First-principles data

Q: What does DFT-LDA give for a 5-layer stack of MoS2 in AbA BcB AbA BcB CbC stacking (stacking listed bottom to top, anions in uppercase) (remark: not checked against measurements)?
A: The separation of the closest atomic planes of layers 1 and 2 (numbered bottom to top) is 2.893 Å, the separation of the closest atomic planes of layers 2 and 3 (numbered bottom to top) is 2.898 Å, the separation of the closest atomic planes of layers 3 and 4 (numbered bottom to top) is 2.898 Å and the separation of the closest atomic planes of layers 4 and 5 (numbered bottom to top) is 2.925 Å.

Task: estimate the optB86b-vdW result for 4L-WSe2 (AbA BcB AbA BaB) (stacking listed bottom to top, anions in uppercase) (remark: not checked against measurements).
Answer: separation of the closest atomic planes of layers 1 and 2 (numbered bottom to top) 3.198 Å, separation of the closest atomic planes of layers 2 and 3 (numbered bottom to top) 3.199 Å and separation of the closest atomic planes of layers 3 and 4 (numbered bottom to top) 3.189 Å